DFT results

With PBE+D3(BJ), we obtain for HfSSe (space group P3m1) (at 2 GPa) an a-axis lattice constant of 3.621 Å, a cell length c of 5.752 Å, a density of 7.360 g/cm3, an average nearest-neighbour interatomic distance of 2.566 Å, a shortest Hf–X distance (X in the first shell) of 2.522 Å and a maximum distance from Hf to its first-shell neighbors of 2.654 Å.

Calculations on ZnCd2F2Br4 (space group P4/mmm) with DFT-r2SCAN yield a mean atomic volume of 27.6 Å³ per atom.

With DFT-PBE, we obtain for NbWCN (space group P3m1) (+1.5% biaxial strain in the (0001) plane) a density of states within about 0.2 eV of the Fermi energy of 0.156 states/eV per atom, an avg. Fermi velocity v_F of 3.152 10⁵ m/s, an E_strained − E_unstrained of 11.36 meV atom⁻¹ and an avg. in-plane stress (+ = tension) of 11.01 GPa.

Calculations on WV3Se6Te2 (space group P3m1) with rev-vdW-DF2 yield a mean atomic volume of 21.4 Å³ per atom.

Calculations on In5Ga3Se8 (space group P3m1) (+2.4% shear strain between [0001] and [1-100]) with rev-vdW-DF2 yield an E_strained − E_unstrained of 0.468 meV atom⁻¹ and a stress in shear of 0.221 GPa.

Calculations on MgCd2Te3 (space group P3m1) with DFT-PBEsol yield a mean atomic volume of 33.9 Å³ per atom.

Calculations on TiSnTe4 (space group P2/m) (+1% uniaxial strain along [010]) with PBE+D3(BJ) yield a mean atomic volume of 28.8 Å³ per atom.

With DFT-r2SCAN, we obtain for Sc5Al2P7 (space group C2/m) (-2% biaxial strain in the (010) plane) a calculated energy band gap of 0.00 eV.

Calculations on CdIn2HfO6 (space group P-6m2) with MACE-MPA-0 (machine-learned potential) yield a C11 of 154.7 GPa, a C12 of 200.8 GPa, a C13 of 49.78 GPa, a C33 of 70.07 GPa and a C44 of 29.90 GPa.

With DFT-r2SCAN, we obtain for SrAl2TiO6 (space group R32) (at 1.5 GPa) a volume change of -0.863 %.

With DFT-PBE, we obtain for K2MgNi4Ge3 (space group I4/mmm) a mean atomic volume of 19.7 Å³ per atom.

Calculations on MgCdGa2Al2O8 (space group Imm2) (-2% uniaxial strain along [100]) with DFT-PBEsol yield a mean atomic volume of 10.4 Å³ per atom.

Calculations on Cu3Au-type Pt3Ni with PET-OMat-S (machine-learned potential) (remark: not the ground state) yield a lowest zone-centre optic mode frequency (negative when imaginary) of 110.4 cm-1.

With HSE06@PBE, we obtain for Zn8S7Se (space group Pm) (-1.5% uniaxial strain along [010]) a calculated lowest direct band-gap energy E_dir of 2.799 eV.

Calculations on GaAl3N4 (space group P-4m2) with DFT-r2SCAN yield an a-axis lattice constant of 3.115 Å, a cell length c of 8.787 Å, a density of 4.025 g/cm3, an average nearest-neighbour interatomic distance of 1.898 Å, a shortest Al–X distance (X in the first shell) of 1.888 Å and a maximum distance from Al to its first-shell neighbors of 1.896 Å.

With rev-vdW-DF2, we obtain for Al2Ge4O11 (space group P-1) a mean atomic volume of 13.8 Å³ per atom.

Calculations on PbGeI6 (space group P312) with revPBE yield a calculated energy band gap of 0.00 eV.

With PET-MAD-S 1.6 (machine-learned potential), we obtain for Ru2Pb3 (space group P-4c2) a mean atomic volume of 21.2 Å³ per atom.

Calculations on a 2D sheet of WMo2S6 with DFT-PBEsol yield an ionization energy of 5.89 eV.

Calculations on GaInAl2N4 (space group P2/m) with DFT-PBEsol (remark: without LO-TO splitting) yield a highest phonon wavenumber at q = 0 (without LO–TO splitting) of 690 cm-1.

Calculations on InGaSeTe (space group P-6m2) (+3.6% uniaxial strain along [11-20], other dimensions held) with r2SCAN+rVV10 yield a calculated energy band gap of 0.00 eV.

Calculations on beta-tin nitride with PET-MAD-S 1.6 (machine-learned potential) (remark: without LO-TO splitting) yield a highest phonon wavenumber at q = 0 (without LO–TO splitting) of 756 cm-1.

With PBE0@PBE, we obtain for Sn3HfF10 (space group Pmmm) (at 6 GPa) a calculated lowest direct band-gap energy E_dir of 4.088 eV.

With DFT-PBEsol, we obtain for In3GaSb2P2 (space group Cmm2) (at 3 GPa) (remark: without LO-TO splitting) a highest phonon wavenumber at q = 0 (without LO–TO splitting) of 316 cm-1.

Calculations on HgZnSeTe (space group R3m) (-1% uniaxial strain along [0001]) with Stillinger-Weber (force field) yield a mean atomic volume of 28.1 Å³ per atom.

With PET-OMat-S (machine-learned potential), we obtain for Fe3Co4Ni2Ga3 (space group P-3m1) a ΔE_f of -0.21 eV per atom.

With DFT-PBEsol, we obtain for Ru (space group Im-3m) a density of 12.22 g/cm3, an average nearest-neighbour interatomic distance of 2.613 Å, an a-axis lattice constant of 3.017 Å and a closest interatomic contact involving ruthenium of 2.613 Å. As measured, Ru (close-packed hexagonal, P63/mmc) has a density of 12.37 g/cm³ (298 K).

With vdW-DF2, we obtain for AlCu (space group P-6m2) (+0.8% biaxial strain in the (0001) plane) a density of states within about 0.2 eV of the Fermi energy of 0.284 states/eV per atom, an E_strained − E_unstrained of 0.682 meV atom⁻¹ and an avg. in-plane stress (+ = tension) of 0.815 GPa.

With SevenNet-0 (machine-learned potential), we obtain for CoPd2NiGe4 (space group Pm) (+1.5% uniaxial strain along [001]) (remark: doubtful: it relaxed to a cell whose proportions differ from the given one's by over 8%) a mean atomic volume of 15.0 Å³ per atom.

With DFT-PBEsol, we obtain for SbNbS4 (space group P-6m2) (remark: doubtful: it includes the strain energy of another functional's geometry) a ΔE_f of -0.47 eV per atom.

With DFT-PBE, we obtain for Sn3Si2C3 (space group P3m1) (on the lattice of Ge3Si2C3) a calculated energy band gap of 0.00 eV.

Calculations on CdZn3O4 (space group P3m1) with DFT-PBEsol yield a bulk modulus B of 131 GPa.